First-principles data

| Compound | Symmetry | System | Theory | Remark | Result |
|---|---|---|---|---|---|
| Pb3ZnSTeSe2 | #38 | - | GGA-PBEsol | - | mean atomic volume 27.9 Å³/atom |
| Ge3Sb2SeTe5 | #8 | point defect Ge_{Te}^0 (site 1 of 5), calculated in a cell of 33 atoms | rVV10 | - | DOS within ~0.4 eV of E_F 0.376 states/eV per atom |
| Al8Si (101) surface | #139 | d_slab = 7.2 Å | GGA-PBEsol | - | E_surf 1.11 J/m² |
| stannite Cu2ZnSnS4 | - | point defect Si_{Cu}, substituted fraction x = 1/8 | HSE | - | calculated largest E_g near the Fermi energy 0.652 eV; calculated energy of the lowest unoccupied state relative to the highest occupied state 0.000 eV |
| ordered Mg4.5Cd0.5Au3 | #162 | two solute atoms far from each other | optB88-vdW | - | DOS within ~0.4 eV of E_F 0.301 states/eV per atom |
| Sr2Ca6IrPd | #225 | point defect N_{i}^0, vs. pure elements, 40 atoms/cell | PET-OMAD-S (machine-learned potential) | - | defect formation energy -1.81 eV |
| Cu3Au-type Pt3In | - | vanadium-for-In substitution, substituted fraction x = 1/8 | r²SCAN | - | ΔE_sub -0.63 eV |
| La2YFe9 | #166 | point defect V_{La}^0, vs. pure elements, 36 atoms/cell | GGA-PBEsol | - | defect formation energy 2.29 eV |
| Ga2Al4AsSb5 | #25 | point defect Ge_{Ga}, substituted fraction x = 1/8 | LDA | doubtful: it includes the strain energy of another functional's geometry | ΔE_sub 1.07 eV |
| Zr4MgTi11Ru8 | #107 | - | r²SCAN | - | cell parameter a 6.174 angstrom; c-axis lattice parameter 20.56 angstrom |
| Ir5Co3 | #65 | - | PBEsol+DMFT | - | largest long-lived d-shell local moment in the paramagnetic state 0.702 μ_B; max. d-shell μ_inst 1.622 μ_B |
| Cs2PdHgCl6 (100) surface | #139 | d_slab = 3.7 Å | r²SCAN | - | E_surf 0.22 J/m² |
| Ta3RuSe8 | Cm | Sb substituting for Se (site 3 of 4), 1 in 16 | LDA | doubtful: it includes the strain energy of another functional's geometry | ΔE_sub 2.23 eV |
| Ca2Ag | #189 | - | r2SCAN+rVV10 | - | DOS within ~0.4 eV of E_F 0.658 states/eV per atom |
| SrPdIn4 | #11 | point defect Ca_{Sr}, substituted fraction x = 1/4 | r²SCAN | doubtful | DOS within ~0.4 eV of E_F 0.371 states/eV per atom |
| Y2Sc2CSb2 | I4/mmm | (100) surface, 6.7 Å film | GGA-PBEsol | - | E_surf 1.23 J/m² |
| Co2CuAl2 | #139 | - | GGA-PBEsol | without LO-TO splitting | highest optical phonon frequency at Γ 317 cm-1 |
| ZrTi3PdAu | I4/mmm | - | r²SCAN | - | ΔE_f -0.40 eV/atom |
| Cd2Zn4STe4Se | #8 | - | PET-OMat-S (machine-learned potential) | - | mean atomic volume 29.0 Å³/atom |
| FeB-type ZrGe (110) surface | - | d_slab = 3.4 Å | r2SCAN+D3(BJ) | - | E_surf 1.82 J/m² |
| Co4NiCu2 (11-20) surface | #166 | d_slab = 3.7 Å | r²SCAN | - | calculated E_gap 0.00 eV |
| Cu3SbTe4 | I-42m | (100) surface, 6.0 Å film | r²SCAN | - | WF 5.13 eV |
| Ta4WSe10 | - | point defect Nb_{Ta} (site 4 of 4) in a sheet, substituted fraction x = 1/8 | r²SCAN | - | ΔE_sub -0.19 eV |
| Sn2AsTe | #164 | point defect V_{Sn}^0 (next to 6 Te), vs. pure elements, 36 atoms/cell | GGA-PBEsol | - | defect formation energy 0.40 eV |
| Fe2Ir (001) surface | #12 | d_slab = 11.7 Å | r2SCAN+rVV10 | - | DOS within ~0.2 eV of E_F 0.715 states/eV per atom; spin polarisation in the vicinity of the Fermi level -31.89 %; largest on-site spin moment 3.233 μ_B |
| Sc2Se3 | #15 | point defect V_{Se}^0 (site 2 of 2), supercell size: 30 atoms, chemical potential limit: Se-rich | HSE | doubtful: it includes the strain energy of another functional's geometry | defect formation energy 4.18 eV |
| HfZr2ZnP | Cmc21 | - | PET-OMAD-S (machine-learned potential) | - | incompressibility 111 GPa |
| shcherbinaite (V2O5) | - | point defect Se_{O} (1-fold site), substituted fraction x = 1/20 | r²SCAN | - | ΔE_sub 3.23 eV |
| PbCd2ZnSe4 (010) surface | #8 | d_slab = 6.4 Å | GGA-PBEsol | - | conduction band minimum below the vacuum level 3.77 eV |
| Ti2Se3 (10-11) surface | #167 | d_slab = 10.3 Å | r²SCAN | - | conduction band minimum below the vacuum level 5.04 eV |
| GeBiSbTe4 | #3 | point defect Te_{i}^0, calculated in a cell of 28 atoms | GGA-PBEsol | - | DOS within ~0.4 eV of E_F 0.428 states/eV per atom |
| V2Mo13 | #2 | - | GGA-PBEsol | - | min. optical phonon freq. at Γ (imag. as negative) 153.6 cm-1 |